DFT (r2SCAN) run on Be₃Hg₂Cu₂SiTe₈ (C2, No. 5) finished: total magnetic moment per atom = 0.00 Bohr magnetons per atom
r2SCAN+rVV10 run on InHoTe₂ (R3̄m, No. 166) finished: shear modulus of elasticity = 23 GPa, elastic modulus = 56 GPa
DFT (r2SCAN) run on Be₃Cu₂₉Ge₄ (P31m, No. 157) finished: ΔEf = 0.02 eV/atom
DFT (r2SCAN) run on Ca3(AsO4)2 (C2/c), (001) surface finished: surface energy γ = 0.75 J m-2